Simulation summary

Compound; Symmetry; Case; Functional; Remark; Result
NbAl3; I4/mmm; Sc on Al's site, the lowest of the inequivalent sites; RPBE on r2SCAN geometries; not checked against measurements; Sc impurity formation energy, referenced to bulk Sc and bulk Al 0.61 eV
iridium oxide (IrO2); P42/mnm, no. 136; substitutional K impurity at the Ir site (K_Ir); PBEsol on r2SCAN geometries; not checked against measurements; K impurity formation energy, referenced to bulk K and bulk Ir 2.40 eV